DFT results

At the DFT (PBEsol) level, the (100) face of GaNi2V in I4/mmm (7.8 Å film) shows a work function Φ of 4.65 eV. At the r2SCAN meta-GGA level, Al substituting for Co in Fe6CoGe in P4/mmm (1 in 4) shows a mean density of states in a window of roughly ±0.4 eV centred on EF of 0.585 states/eV per atom, a spin polarisation of the electronic states near the Fermi level of -43.43 %, a total spin moment ms of the cell of 68.14 Bohr magnetons and a maximum spin magnetic moment on a single atom of 2.827 Bohr magnetons. At the PBEsol+D3(BJ) level, the (100) face of ordered Cd0.2Zn0.8Se0.8Te0.2 in I-4m2 (8.2 Å film) shows a theoretical Eg of 1.70 eV. According to r2SCAN+D3(BJ), the (11-20) surface of V4GaGeC2 in P-6m2 (7.3 Å film) has a work function Φ of 4.00 eV. At the DFT (PBEsol) level, CMn4 in Pm-3m (remark: doubtful) shows a mean density of states in a window of roughly ±0.4 eV centred on EF of 0.878 states/eV per atom, a spin polarisation of the electronic states near the Fermi level of 44.16 % and a maximum spin magnetic moment on a single atom of 3.113 Bohr magnetons. According to r2SCAN+D3(BJ), a sheet of Hf3Se2 in I4/mmm (3 layers) has a mean density of states in a window of roughly ±0.2 eV centred on EF of 0.290 states/eV per atom. According to HSE06 hybrid DFT, the (10-10) face of AlY4Zn3 in R-3m (5.8 Å film) (remark: doubtful: it includes the strain energy of another functional's geometry) has a surface formation energy of 1.29 J m⁻². At the N12 level, PdSn in P63/mmc (remark: doubtful: it includes the strain energy of another functional's geometry) shows a heat of formation of -0.53 eV per atom.